Relaxed structures from a DFT study of Ti on C's site at the 30° Shockley partial in C (Fd-3m)

They can include metastable forms and reference structures, such as a clean host or a free molecule. Learned potentials proposed many of the starting structures, and made any amorphous part.

The defect in the dipole's cell (C575Ti), relaxed in r2SCAN:
576
Lattice="13.4648 -12.3769 0.6472 12.7765 12.3769 -0.4994 0 0 10.0687" pbc="T T T"
C 7.861 4.342 -0.153
C 7.864 5.897 -0.161
C 10.814 3.85 -0.054
C 16.619 4.386 -0.08
C 16.61 5.915 -0.088
C 9.334 6.422 -0.097
C 18.055 6.433 -0.13
C 9.354 7.978 -0.066
C 9.403 1.779 -0.023
C 13.774 1.802 0.006
C 10.848 2.308 -0.017
C 15.209 2.324 -0.019
C 15.18 3.862 -0.048
C 12.268 4.367 -0.043
C 12.258 5.908 -0.048
C 13.713 6.422 -0.046
C 13.723 7.961 -0.028
C 10.831 8.488 -0.026
C 15.173 8.471 -0.04
C 10.885 10.034 0.034
C 15.197 10.01 -0.002
C 12.347 10.547 0.045
C 8.116 -0.294 0.133
C 9.508 0.235 0.075
C 8.141 -1.854 0.205
C 18.352 -4.43 0.321
C 6.736 -3.941 0.311
C 6.735 -2.456 0.303
C 5.28 -4.428 0.374
C 19.819 -4.119 0.457
C 3.854 -1.861 0.471
C 3.886 -0.284 0.564
C 2.506 0.249 0.629
C 2.628 1.812 0.746
C 21.65 -1.644 0.752
C 25.888 -0.26 0.773
C 24.473 0.274 0.813
C 4.128 2.311 0.808
C 21.589 -0.167 0.914
C 4.157 3.853 0.867
C 21.673 2.398 0.996
C 21.683 3.917 1.008
C 5.641 4.344 0.985
C 20.236 1.906 1.112
C 8.61 3.833 1.146
C 18.788 4.414 1.106
C 18.782 5.932 1.104
C 7.138 6.399 1.081
C 6.026 -0.438 1.203
C 7.183 1.74 1.158
C 15.947 1.814 1.239
C 8.64 2.289 1.19
C 17.375 2.345 1.192
C 13.003 3.854 1.224
C 17.351 3.881 1.165
C 10.073 4.361 1.185
C 14.449 4.372 1.213
C 10.067 5.908 1.179
C 14.439 5.909 1.207
C 11.531 6.423 1.208
C 15.886 6.423 1.185
C 11.547 7.968 1.232
C 15.891 7.955 1.197
C 13.008 8.48 1.244
C 14.575 -0.255 1.323
C 18.908 -0.219 1.284
C 11.656 0.251 1.33
C 16.006 0.27 1.292
C 11.593 1.794 1.265
C 13.035 2.314 1.255
C 13.048 10.024 1.291
C 14.5 10.537 1.287
C 11.753 -10.535 1.391
C 13.208 -10.025 1.391
C 13.239 -8.483 1.432
C 14.699 -7.977 1.448
C 11.786 -4.374 1.449
C 13.231 -3.859 1.437
C 13.195 -2.317 1.401
C 10.286 -1.816 1.415
C 14.636 -1.799 1.389
C 10.226 -0.273 1.358
C 7.347 0.2 1.352
C 10.352 -7.954 1.472
C 10.353 -6.424 1.48
C 14.708 -6.433 1.465
C 11.8 -5.911 1.459
C 16.169 -5.927 1.495
C 16.161 -4.376 1.483
C 8.885 -3.882 1.494
C 17.622 -3.863 1.523
C 8.86 -2.345 1.463
C 17.603 -2.306 1.456
C 19.039 -1.751 1.51
C 20.231 0.433 1.466
C 19.114 -6.477 1.63
C 7.456 -5.934 1.558
C 7.45 -4.416 1.555
C 6.01 -1.91 1.551
C 20.602 -4.432 1.724
C 4.558 -3.916 1.658
C 4.574 -2.394 1.674
C 22.098 -3.875 1.822
C 4.738 0.211 1.797
C 22.207 -2.307 1.925
C 1.788 -0.271 1.871
C 0.372 0.26 1.909
C 23.675 -1.82 1.977
C 23.764 -0.243 2.066
C 22.39 0.318 2.132
C 4.864 1.761 2.062
C 22.403 1.876 2.209
C 6.386 2.241 2.308
C 6.385 3.812 2.294
C 19.503 3.939 2.35
C 20.959 4.428 2.291
C 18.096 1.852 2.447
C 19.506 2.453 2.356
C 7.864 4.338 2.371
C 16.623 4.384 2.436
C 7.865 5.892 2.361
C 16.612 5.915 2.429
C 9.334 6.423 2.423
C 18.057 6.433 2.387
C 9.349 7.979 2.445
C 18.126 0.291 2.507
C 9.394 1.778 2.498
C 13.777 1.801 2.522
C 10.845 2.306 2.502
C 15.213 2.322 2.497
C 10.813 3.849 2.465
C 15.182 3.861 2.469
C 12.267 4.367 2.475
C 12.259 5.908 2.47
C 13.713 6.422 2.472
C 13.725 7.963 2.49
C 10.829 8.486 2.496
C 15.178 8.474 2.477
C 15.211 10.015 2.514
C 13.915 -10.549 2.636
C 12.457 -1.805 2.649
C 12.403 -0.261 2.595
C 16.731 -0.243 2.569
C 9.468 0.237 2.606
C 13.835 0.258 2.572
C 10.892 10.033 2.561
C 12.348 10.546 2.576
C 11.056 -10.002 2.679
C 15.386 -10.037 2.659
C 11.074 -8.468 2.711
C 15.422 -8.494 2.708
C 12.522 -7.962 2.701
C 12.527 -6.424 2.714
C 13.979 -5.914 2.717
C 9.616 -4.386 2.741
C 13.967 -4.373 2.706
C 11.055 -3.864 2.707
C 15.419 -3.859 2.716
C 11.023 -2.325 2.674
C 15.382 -2.315 2.671
C 8.118 -1.836 2.727
C 16.828 -1.793 2.668
C 8.024 -0.303 2.661
C 16.896 -7.994 2.757
C 8.183 -6.434 2.793
C 16.907 -6.442 2.775
C 9.627 -5.916 2.751
C 18.38 -5.934 2.844
C 18.379 -4.369 2.824
C 6.717 -3.899 2.833
C 6.702 -2.354 2.824
C 19.868 -2.269 2.846
C 5.278 -4.42 2.892
C 19.861 -3.846 2.901
C 3.889 -1.86 2.986
C 21.426 -1.771 3.131
C 3.992 -0.303 3.069
C 2.554 0.245 3.129
C 20.277 0.432 3.164
C 25.88 -0.26 3.306
C 21.595 -0.211 3.332
C 24.464 0.275 3.343
C 2.641 1.809 3.258
C 4.134 2.306 3.32
C 4.163 3.857 3.381
C 20.258 1.905 3.533
C 21.681 2.405 3.494
C 21.686 3.922 3.522
C 5.644 4.351 3.498
C 18.787 4.415 3.632
C 18.782 5.933 3.628
C 7.123 6.437 3.573
C 18.97 -0.205 3.739
C 7.161 1.733 3.685
C 8.633 2.283 3.711
C 17.374 2.345 3.711
C 8.606 3.831 3.665
C 13.003 3.854 3.74
C 17.35 3.882 3.686
C 10.071 4.36 3.703
C 14.449 4.372 3.729
C 10.064 5.909 3.696
C 14.438 5.908 3.723
C 11.53 6.422 3.726
C 15.884 6.423 3.702
C 11.544 7.966 3.748
C 15.889 7.953 3.715
C 14.572 -0.255 3.845
C 11.659 0.251 3.838
C 16.001 0.267 3.815
C 11.594 1.795 3.78
C 15.946 1.813 3.759
C 13.035 2.314 3.77
C 13.008 8.479 3.762
C 13.051 10.023 3.807
C 14.504 10.537 3.803
C 11.753 -10.535 3.914
C 13.208 -10.024 3.912
C 13.194 -2.317 3.918
C 10.287 -1.816 3.926
C 14.635 -1.8 3.906
C 10.233 -0.272 3.865
C 7.27 0.199 3.937
C 13.239 -8.482 3.95
C 10.353 -7.952 3.988
C 14.701 -7.973 3.966
C 10.354 -6.423 3.997
C 14.71 -6.43 3.982
C 11.8 -5.911 3.977
C 16.174 -5.92 4.012
C 11.786 -4.374 3.966
C 16.165 -4.37 3.997
C 8.886 -3.882 4.005
C 13.23 -3.859 3.954
C 17.632 -3.848 4.034
C 8.861 -2.345 3.974
C 17.604 -2.296 3.971
C 19.084 -1.746 3.991
C 19.117 -6.458 4.141
C 7.456 -5.934 4.068
C 7.45 -4.416 4.062
C 20.595 -4.367 4.213
C 4.554 -3.919 4.181
C 4.565 -2.401 4.211
C 5.984 -1.907 4.162
C 22.078 -3.865 4.335
C 22.115 -2.31 4.401
C 1.8 -0.272 4.378
C 4.659 0.218 4.381
C 0.382 0.26 4.416
C 23.615 -1.812 4.465
C 5.971 -0.435 4.526
C 23.699 -0.245 4.588
C 22.256 0.304 4.643
C 4.843 1.772 4.591
C 22.357 1.861 4.721
C 6.378 2.255 4.827
C 6.381 3.822 4.809
C 20.961 4.42 4.807
C 19.537 2.354 4.867
C 19.521 3.899 4.862
C 7.858 4.35 4.881
C 7.855 5.916 4.867
C 16.61 5.917 4.945
C 9.328 6.43 4.936
C 18.055 6.434 4.903
C 18.21 0.303 5.012
C 9.403 1.778 5.012
C 13.772 1.802 5.038
C 18.116 1.838 4.956
C 10.848 2.308 5.017
C 15.207 2.324 5.012
C 10.814 3.85 4.981
C 15.179 3.863 4.984
C 12.268 4.367 4.992
C 16.618 4.388 4.95
C 12.258 5.908 4.987
C 13.712 6.422 4.989
C 9.339 7.985 4.959
C 13.723 7.961 5.007
C 10.818 8.489 5.007
C 15.173 8.471 4.995
C 15.2 10.01 5.033
C 12.393 -0.261 5.112
C 16.763 -0.241 5.073
C 9.508 0.235 5.109
C 13.825 0.258 5.088
C 10.861 10.033 5.06
C 12.336 10.548 5.08
C 13.92 -10.549 5.151
C 11.038 -10.015 5.196
C 15.39 -10.037 5.174
C 11.065 -8.474 5.228
C 15.424 -8.494 5.223
C 12.519 -7.966 5.218
C 12.525 -6.426 5.231
C 13.979 -5.914 5.233
C 13.966 -4.372 5.221
C 11.052 -3.864 5.224
C 15.42 -3.857 5.23
C 11.018 -2.324 5.19
C 15.382 -2.312 5.182
C 8.141 -1.855 5.239
C 12.45 -1.805 5.164
C 16.834 -1.785 5.179
C 8.116 -0.294 5.168
C 16.899 -7.992 5.272
C 8.18 -6.433 5.31
C 16.908 -6.439 5.29
C 9.625 -5.916 5.268
C 9.613 -4.385 5.258
C 18.375 -4.362 5.337
C 6.736 -3.941 5.346
C 6.735 -2.455 5.338
C 18.38 -5.928 5.358
C 5.281 -4.428 5.408
C 19.849 -3.828 5.412
C 19.847 -2.248 5.37
C 3.855 -1.86 5.506
C 3.887 -0.283 5.598
C 21.376 -1.765 5.652
C 2.507 0.25 5.663
C 25.882 -0.261 5.807
C 24.462 0.27 5.844
C 2.63 1.814 5.78
C 4.129 2.314 5.841
C 21.505 -0.212 5.912
C 4.159 3.86 5.9
C 21.668 2.394 6.027
C 21.682 3.917 6.042
C 5.642 4.354 6.014
C 20.229 1.913 6.142
C 18.786 4.417 6.138
C 18.782 5.934 6.138
C 7.117 6.442 6.087
C 6.027 -0.438 6.237
C 7.183 1.741 6.191
C 8.639 2.29 6.223
C 17.368 2.358 6.216
C 8.608 3.835 6.176
C 17.347 3.888 6.192
C 10.071 4.363 6.218
C 14.449 4.372 6.246
C 10.063 5.913 6.211
C 14.438 5.909 6.24
C 11.528 6.424 6.241
C 15.885 6.424 6.219
C 15.891 7.955 6.231
C 18.88 -0.187 6.318
C 15.994 0.274 6.318
C 11.592 1.794 6.299
C 15.942 1.819 6.267
C 13.034 2.314 6.288
C 13.003 3.855 6.258
C 11.54 7.969 6.263
C 13.004 8.48 6.277
C 13.044 10.024 6.32
C 14.499 10.537 6.319
C 11.75 -10.538 6.424
C 13.207 -10.026 6.425
C 13.188 -2.317 6.429
C 10.285 -1.816 6.449
C 14.623 -1.799 6.414
C 10.226 -0.273 6.392
C 14.566 -0.253 6.35
C 7.347 0.2 6.386
C 11.655 0.252 6.363
C 13.239 -8.484 6.466
C 10.35 -7.956 6.505
C 14.7 -7.975 6.482
C 10.352 -6.425 6.514
C 14.709 -6.431 6.498
C 11.798 -5.912 6.493
C 16.172 -5.921 6.528
C 11.784 -4.375 6.482
C 16.158 -4.372 6.512
C 8.885 -3.881 6.529
C 13.228 -3.859 6.469
C 17.617 -3.849 6.547
C 8.86 -2.345 6.497
C 17.572 -2.297 6.483
C 19.034 -1.738 6.493
C 20.21 0.44 6.49
C 7.455 -5.933 6.592
C 7.45 -4.415 6.589
C 6.01 -1.91 6.586
C 19.114 -6.456 6.656
C 20.587 -4.361 6.732
C 4.559 -3.916 6.692
C 4.575 -2.394 6.709
C 4.739 0.211 6.831
C 22.072 -3.864 6.856
C 22.106 -2.317 6.915
C 1.787 -0.271 6.903
C 0.369 0.26 6.941
C 23.618 -1.815 6.974
C 23.74 -0.25 7.086
C 22.356 0.286 7.146
C 4.864 1.761 7.096
C 22.389 1.862 7.233
C 6.385 2.242 7.34
C 6.384 3.815 7.322
C 20.958 4.429 7.324
C 19.499 2.46 7.385
C 19.501 3.944 7.382
C 7.86 4.342 7.392
C 7.859 5.899 7.377
C 18.057 6.433 7.421
C 18.087 0.344 7.514
C 9.394 1.778 7.531
C 18.079 1.876 7.464
C 10.845 2.306 7.535
C 15.21 2.324 7.53
C 10.812 3.849 7.498
C 15.181 3.863 7.502
C 12.267 4.367 7.508
C 16.621 4.386 7.469
C 12.257 5.909 7.503
C 16.611 5.916 7.463
C 9.328 6.427 7.453
C 13.713 6.423 7.505
C 9.339 7.985 7.478
C 13.724 7.963 7.522
C 10.82 8.49 7.525
C 15.177 8.474 7.511
C 15.21 10.015 7.546
C 12.401 -0.26 7.629
C 16.704 -0.226 7.593
C 9.468 0.238 7.64
C 13.832 0.26 7.605
C 13.775 1.802 7.556
C 10.873 10.035 7.573
C 12.339 10.548 7.594
C 13.914 -10.549 7.669
C 11.049 -10.01 7.709
C 15.386 -10.037 7.692
C 11.069 -8.472 7.744
C 15.421 -8.495 7.741
C 12.519 -7.965 7.734
C 12.525 -6.426 7.747
C 13.963 -4.374 7.738
C 11.054 -3.864 7.741
C 15.412 -3.858 7.745
C 11.022 -2.325 7.708
C 15.354 -2.311 7.688
C 12.454 -1.804 7.682
C 16.775 -1.785 7.68
C 8.024 -0.303 7.696
C 16.895 -7.994 7.79
C 8.183 -6.434 7.827
C 16.904 -6.442 7.807
C 9.627 -5.916 7.785
C 13.977 -5.915 7.75
C 9.616 -4.386 7.775
C 19.767 -2.235 7.837
C 8.119 -1.836 7.761
C 18.373 -5.934 7.874
C 5.278 -4.419 7.927
C 18.36 -4.368 7.854
C 6.717 -3.899 7.867
C 19.817 -3.833 7.926
C 6.702 -2.354 7.859
C 3.889 -1.86 8.02
C 3.991 -0.303 8.102
C 21.415 -1.744 8.174
C 2.553 0.244 8.161
C 20.253 0.439 8.188
C 25.875 -0.26 8.331
C 2.639 1.807 8.291
C 21.577 -0.205 8.371
C 24.457 0.274 8.369
C 4.133 2.304 8.353
C 4.159 3.851 8.413
C 21.675 2.403 8.524
C 5.641 4.344 8.529
C 20.249 1.907 8.565
C 21.684 3.92 8.553
C 7.126 6.405 8.593
C 18.889 -0.142 8.71
C 7.16 1.733 8.718
C 8.632 2.284 8.743
C 17.368 2.352 8.745
C 8.605 3.832 8.695
C 17.348 3.884 8.721
C 10.07 4.36 8.735
C 18.786 4.416 8.667
C 10.064 5.909 8.728
C 18.782 5.934 8.663
C 15.884 6.423 8.737
C 15.889 7.953 8.75
C 18.848 -1.605 8.826
C 15.992 0.274 8.85
C 11.594 1.795 8.814
C 15.942 1.817 8.794
C 13.035 2.314 8.805
C 13.003 3.855 8.775
C 14.449 4.372 8.763
C 14.438 5.908 8.757
C 11.529 6.423 8.758
C 11.544 7.968 8.78
C 13.007 8.48 8.792
C 13.047 10.023 8.834
C 14.502 10.537 8.832
C 11.749 -10.536 8.944
C 13.206 -10.025 8.944
C 14.628 -1.798 8.939
C 10.233 -0.271 8.9
C 14.566 -0.253 8.881
C 11.66 0.252 8.873
C 13.237 -8.483 8.983
C 10.351 -7.954 9.021
C 14.698 -7.976 8.999
C 10.353 -6.424 9.031
C 14.707 -6.432 9.015
C 11.799 -5.911 9.011
C 16.168 -5.925 9.046
C 11.785 -4.374 9
C 16.159 -4.372 9.032
C 8.886 -3.882 9.04
C 13.229 -3.859 8.988
C 8.862 -2.345 9.009
C 13.192 -2.317 8.953
C 17.524 -2.273 8.965
C 10.287 -1.816 8.961
C 7.27 0.199 8.971
C 7.456 -5.934 9.102
C 7.45 -4.416 9.097
C 17.618 -3.848 9.064
C 19.107 -6.473 9.171
C 4.554 -3.92 9.215
C 4.564 -2.401 9.245
C 5.984 -1.907 9.196
C 20.587 -4.433 9.267
C 22.094 -3.872 9.39
C 1.798 -0.273 9.409
C 4.659 0.217 9.415
C 0.38 0.259 9.447
C 22.19 -2.291 9.455
C 23.648 -1.804 9.491
C 5.97 -0.435 9.56
C 23.711 -0.236 9.616
C 4.842 1.77 9.625
C 22.274 0.325 9.679
C 22.361 1.871 9.751
C 6.381 3.817 9.844
C 20.961 4.419 9.841
C 6.378 2.253 9.861
C 19.536 2.351 9.905
C 19.522 3.897 9.897
Ti 20.113 -2.363 10.004
C 18.201 0.311 10.046
C 18.113 1.839 9.995
C 12.395 -0.261 10.148
C 16.759 -0.238 10.112
C 13.827 0.258 10.126
C 13.917 -10.551 10.183
C 11.04 -10.01 10.228
C 15.386 -10.041 10.207
C 11.02 -2.324 10.226
C 15.38 -2.31 10.222
C 12.453 -1.804 10.201
C 16.822 -1.782 10.215
C 11.067 -8.473 10.262
C 15.419 -8.502 10.257
C 12.519 -7.965 10.252
C 16.888 -8.006 10.306
C 16.893 -6.464 10.324
C 8.181 -6.434 10.345
C 12.526 -6.426 10.265
C 9.626 -5.916 10.303
C 13.979 -5.915 10.268
C 9.614 -4.385 10.292
C 13.967 -4.372 10.257
C 11.053 -3.864 10.259
C 15.42 -3.856 10.268
C 18.347 -5.972 10.392
